{"formula": "K2ZrF6 (potassium fluorozirconate)", "sg": "C2/c", "xc": "HSE06, on the structure from r2SCAN+rVV10", "electronic permittivity in HSE06": 2.20}